Computed values

[DFT (PBEsol)] TiMo (I4/mmm, No. 139): DOS near EF (about ±0.2 eV) = 1.297 states/eV per atom
[PET-OMat-S+D3(BJ) (machine-learned potential)] Co₂SbAsS₂ (P2₁, No. 4), +1% uniaxial strain parallel to [001]: E(ε) − E(0) = 1.223 meV per atom, tension-positive uniaxial stress = 2.651 GPa
[SevenNet-l3i5 (machine-learned potential)] ZrAuIn (P6₃mc, No. 186): atomic volume = 21.6 A^3/atom
[B3LYP] Au₂MgSiSe₂Te₂ (C2, No. 5): theoretical minimum vertical band gap = 2.768 eV
[DFT (r2SCAN)] Ta₂Ti₂MoP₅ (P6̄m2, No. 187): DOS near EF (about ±0.2 eV) = 0.421 states/eV per atom, spin polarisation in the vicinity of the Fermi level = -42.56 %, largest atomic spin magnetic moment = 0.488 Bohr magnetons
[PET-MAD-S 1.6 (machine-learned potential)] Sc₃Ru₂In₃ (P6̄2m, No. 189): bulk modulus K = 91 GPa
[DFT (PBEsol)] TiIrGe (P6̄m2, No. 187), +0.75% uniaxial strain parallel to [0001]: atomic volume = 14.8 A^3/atom
[WC] Zr₄RuPd (P4/mmm, No. 123): DOS near EF (about ±0.2 eV) = 0.800 states/eV per atom
[DFT (PBEsol)] CuInAu₂Sn₂ (R3m, No. 160): frequency of the lowest Γ-point optical mode (negative values denote imaginary frequencies) = 16.30 cm-1
[WC] Sc2Zr3N4 (P-3m1): atomic volume = 12.9 A^3/atom
[hybrid DFT (HSE06)] CsNaCd₂Sb₂ (P3̄m1, No. 164): theoretical band-gap energy = 0.32 eV
[DFT (r2SCAN)] Y₃Zn₂Ga (P3̄m1, No. 164): resistivity ρ at 300 K = 44.6 uOhm cm